## (100)-oriented Ag₇In₃ surface in C2/m, slab thickness = 14.6 Å
WC results
calculated energy band gap: 0.00 eV

## Cs₃KAc₄Cl₁₆ in R3̄m
HSE06 hybrid DFT results
calculated energy band gap: 5.04 eV

## (110)-oriented MoCr surface in Pm3̄m, slab thickness = 12.7 Å
HSE06 hybrid DFT results
calculated energy band gap: 0.00 eV

## VSe₂H in R3m, two-dimensional structure, layer count 2
HSE06+D3(BJ) results
calculated energy band gap: 1.70 eV

## (101̄0)-oriented cesium magnesium bromide surface in P6₃/mmc, slab thickness = 13.1 Å
PBEsol+D3(BJ) results
calculated energy band gap: 4.49 eV

## BaZnSn in P63/mmc
r2SCAN+SOC results
calculated energy band gap: 0.00 eV

## (100)-oriented AgAl surface in P4/nmm, slab thickness = 8.6 Å
HSE06 hybrid DFT results
calculated energy band gap: 0.00 eV

## Ti₂TaGe₆ in C222
HSE03 results
calculated energy band gap: 0.00 eV

## SrFeCoSi₂ in I4̄m2
DFT (PBEsol) results
calculated energy band gap: 0.00 eV

## MoFe4 in I4/m, (110) surface, 9.0 Å film
PBEsol+DMFT results
calculated energy band gap: 0.00 eV

## Nb₂MoNi in P4/mmm
HISS results
calculated energy band gap: 0.00 eV

## Ta5NbC3Se6 in Cm
PBEsol+DMFT results
calculated energy band gap: 0.00 eV

## (110)-oriented Heusler ThAu₂In surface, slab thickness = 12.5 Å
HSE06 hybrid DFT results
calculated energy band gap: 0.00 eV

## Ca4Bi4O8IBr3 in Cm
DFT (PBEsol) results
calculated energy band gap: 3.06 eV

## V3W5 in P4/mmm, (110) surface, 6.5 Å film
HISS results
calculated energy band gap: 0.00 eV

## (001)-oriented PdNi₄Cu₄ surface in I4/mmm, slab thickness = 3.5 Å
PBEsol+DMFT results
calculated energy band gap: 0.00 eV

## WRh₂ in P2₁/m
HSE06 hybrid DFT results
calculated energy band gap: 0.00 eV

## TaCo2Al5 in P2/m
HISS results
calculated energy band gap: 0.00 eV

## dimolybdenum carbide in I4/mcm
mBEEF results
calculated energy band gap: 0.00 eV
lab value: Mo2C (phase not stated): band gap 0 eV (a metal, no gap)

## La2SnSe5 in Pbam, (100) surface, 8.1 Å film
HSE06 hybrid DFT results
calculated energy band gap: 1.09 eV
lab value: bulk La2SnSe5 (phase not stated): optical gap 1.65 eV

## BaCaAg₂Te₂F₂ in P4mm
mBEEF results
calculated energy band gap: 1.92 eV

## (112̄0)-oriented VCo₂Si₃ surface in R3m, slab thickness = 3.7 Å
HISS results
calculated energy band gap: 0.00 eV

## RbCrI₃ in C2/m
DFT (PBEsol) results
calculated energy band gap: 0.00 eV

## CaPtCuGa2 in I-4m2
r2SCAN meta-GGA results
calculated energy band gap: 0.00 eV